orthorhombic Au₆Pd₅Sn (Immm) by r2SCAN => E_form -0.17 eV atom⁻¹